DFT results

Task: estimate the DFT-PBEsol result for Y,F-codoped polar orthorhombic ZrO$_{2}$ (Pca2₁) with Y on 3.12% of cation sites and F on 1.56% of anion sites (zero stress, single Zr$_{31}$YO$_{63}$F SQS, single domain, axis 1 ∥ long axis, axis 3 ∥ P (fluorite reference)) (remark: not checked against measurements).
Answer: piezoelectric tensor component e$_{33}$ -1.50 C/m2, piezoelectric tensor component e$_{31}$ -1.52 C/m2, piezoelectric tensor component e$_{32}$ -1.75 C/m2, piezoelectric tensor component e$_{15}$ -0.26 C/m2 and piezoelectric tensor component e$_{24}$ 0.76 C/m2

Q: What does DFT-r2SCAN give for Sr and Zr co-doped wurtzite AlN (12.5% and 12.5% of cation sites, respectively) (zero stress, single Al$_{36}$Sr$_{6}$Zr$_{6}$N$_{48}$ SQS, monodomain state) (remark: not checked against measurements)?
A: The piezoelectric tensor component e$_{33}$ is 1.30 C/m2, the piezoelectric tensor component e$_{31}$ is -0.58 C/m2, the piezoelectric tensor component e$_{15}$ is -0.33 C/m2 and the piezoelectric modulus e$_{31}$,f of a laterally clamped film is -1.11 C/m2.

Task: estimate the DFT-HSE06 result for polar orthorhombic (Pca21) HfO2 with Ca on 6.25% of the cation sites and Mo on 6.25% of the cation sites (stress-free, one quasi-random Hf28Ca2Mo2O64 cell, single domain, axis 1 the long one and 3 along the polarization as counted from fluorite) (remark: not checked against measurements).
Answer: piezoelectric tensor component e$_{33}$ -1.75 C/m2, piezoelectric tensor component e$_{31}$ -3.17 C/m2, piezoelectric tensor component e$_{32}$ -1.97 C/m2, piezoelectric tensor component e$_{15}$ -0.46 C/m2 and piezoelectric tensor component e$_{24}$ 0.57 C/m2

Task: estimate the DFT-PBEsol result for polar o-Hf$_{0.5}$Zr$_{0.5}$O$_{2}$ (Pca2_1) with a cation sublattice that is 12.5% W and 6.25% vacant, the vacancies compensating the W (zero stress, single Zr$_{14}$Hf$_{12}$W$_{4}$O$_{64}$ SQS, single domain, axis 1 ∥ long axis, axis 3 ∥ P (fluorite reference)) (remark: not checked against measurements; the polar phase is strongly distorted; functionals disagree widely).
Answer: piezoelectric tensor component e$_{33}$ -0.94 C/m2